Simulation summary

| Formula | Space group | Theory | Result |
|---|---|---|---|
| tetragonal GeHf<sub>2</sub> | I4/mcm | vdW-DF3-opt1 | cell volume per atom 18.7 A^3/atom |
| triclinic C<sub>17</sub>Fe<sub>5</sub>O<sub>16</sub>Pd | P-1 | r²SCAN+rVV10 | calculated minimum direct energy gap 1.771 eV |